Computed values

[r²SCAN] Ta2TiP (Cmcm): Ti 3d partial density of states at the Fermi level per eV per Ti atom = 0.71, Ta 5d partial density of states at the Fermi level per eV per Ta atom = 0.51, P 3p partial density of states at the Fermi level per eV per P atom = 0.039